DFT results

Neutral V_Nb (site 2 of 2) in titanium niobium carbide Ti5Nb3C4 (Cm, #8) (24-atom cell, from the pure elements) was studied in HSE (remark: doubtful: it includes the strain energy of another functional's geometry), where its ΔEf equals 4.15 eV. Within HSE, intermetallic Sc5Co(100) (C2/m, #12) (5.1 Å film) is found to have a density of states within about 0.2 eV of the Fermi energy of 0.920 states/eV per atom. Within r²SCAN, the (100) surface plane of barium nickel silicide BaNiSi (P4/nmm, #129) (4.0 Å film) is found to have a mean nearest-neighbor separation of 2.418 Å, a slab thickness between the outermost nuclei of 2.228 Å and a shortest interatomic distance of 2.237 Å. O_P (6-fold site) in magnesium iron phosphide MgFe6P4 (P-6m2, #187) (1 in 12) was studied in MS2 (remark: doubtful: the result may owe much to the strain of another method's geometry), where its degree of spin polarisation around EF equals -18.90 %. P_N (next to 4 Hf, 1 Mo and 1 Ti) in hafnium titanium molybdenum nitride Hf2TiMoN2 (Amm2, #38) (1 in 8) was studied in HISS (remark: doubtful: the cell isn't fully relaxed), where its density of states within about 0.4 eV of the Fermi energy equals 0.354 states/eV per atom. Within GGA-PBEsol, a neutral Cr interstitial in TaCr3S8 (R-3m) (24-atom cell, from the pure elements) is found to have a ΔEf of -1.04 eV. Neutral V_Pt (next to 6 Pt, 1 Sc and 7 Y) in intermetallic Y5ScPt6 (C2/m, #12) (24-atom cell) was studied in r2SCAN+SOC, where its density of states within about 0.4 eV of the Fermi energy equals 0.546 states/eV per atom. A neutral Ba interstitial in Ba2Rh5Ge4 (Fmmm) (33-atom cell) was studied in r²SCAN, where its maximum atomic displacement in the host lattice equals 1.848 Å.